DFT results

r²SCAN+rVV10 run on Br-adsorbed InP(110) (θ = 5.4 Br/nm², initially adsorbate-free surface), surface unit cell of 1.47 nm² (remark: a rebuilt layer, which a real surface needn't reach; from a provisional projection) finished: ICOHP(Br-In), mean for added Br bonded to 1 In = -5.48 eV, mean Br-In bond order (ICOBI) for added Br bonded to 1 In = 0.91